Simulation summary

Crystal, Functional, Remark, "k_ex per path, adatom ↔ surface atom (T = 25 °C) [s⁻¹]", "k_ex per path, adatom ↔ surface atom (T = 100 °C) [s⁻¹]", "k_ex per path, adatom ↔ surface atom (T = 250 °C) [s⁻¹]", "k_ex per path, adatom ↔ surface atom (T = 400 °C) [s⁻¹]"
single Co adatom on Ta(110) with Ti in a quarter of its top layer, transition-state theory on RPBE with PBEsol's prefactor, "not checked against measurements; functionals disagree on its spin; the added element's arrangement is assumed; the prefactor is assumed, and may be tenfold off", 2.7e-10, 6.6e-06, 0.66, 390
Ni_1 on Mo(100), transition-state theory on RPBE with PBEsol's prefactor, "the same calculation in r2SCAN+rVV10 missed its lab check on barriers; probably depends on the cell's size; the prefactor is assumed, and may be tenfold off", 8.1e-06, 0.028, 320, 55000
isolated Au adatom on Cu(100) under 3% biaxial compressive strain, transition-state theory on PBEsol with r2SCAN+rVV10's prefactor, "not checked against measurements; the prefactor is assumed, and may be tenfold off", 2e-07, 0.0013, 29, 7500
single Co adatom on Al(111) with Si in a quarter of its top layer, transition-state theory on PBEsol, "not checked against measurements; the adatom is metastable, as it's lower once it enters or rearranges the surface; it's partly embedded in the top layer; the added element's arrangement is assumed; the prefactor is assumed, and may be tenfold off; only a scale, as the barrier is under 3 kT", 2.4e+12, 3.7e+12, 6.4e+12, 9.3e+12
a single Re adatom on Rh(100), transition-state theory on PBEsol with r2SCAN+rVV10's prefactor, "the same calculation in r2SCAN+rVV10 missed its lab check on barriers; the adatom is metastable, as it's lower once it enters or rearranges the surface; the prefactor is assumed, and may be tenfold off", 68, 9300, 2.6e+06, 5.8e+07
Ta_1 on Ru(10-10), transition-state theory on PBEsol, "the same calculation in r2SCAN+rVV10 missed its lab check on barriers; the prefactor is assumed, and may be tenfold off", 7.9e-20, 1.9e-13, 3.4e-06, 0.036
single Ti adatom on 1.5% biaxially tensile-strained Au(111), transition-state theory on PBEsol with r2SCAN+rVV10's prefactor, "not checked against measurements; the prefactor is assumed, and may be tenfold off", 3.6e+07, 3.6e+08, 5e+09, 2.2e+10
Au_1 on Ag(110), transition-state theory on RPBE with r2SCAN+rVV10's prefactor, "the same calculation in r2SCAN+rVV10 missed its lab check on barriers; the prefactor is assumed, and may be tenfold off", 1.2e+08, 7.7e+08, 6.7e+09, 2.2e+10
V monomer on Ir(100), transition-state theory on RPBE with r2SCAN+rVV10's prefactor, "the same calculation in r2SCAN+rVV10 missed its lab check on barriers; the prefactor is assumed, and may be tenfold off", 4.9e-06, 0.021, 290, 56000
a single Pd adatom on two layers of pseudomorphic Pd on W(110), transition-state theory on RPBE with r2SCAN+rVV10's prefactor, "not checked against measurements; the added element's arrangement is assumed; the prefactor is assumed, and may be tenfold off", 2.7e-05, 0.071, 560, 81000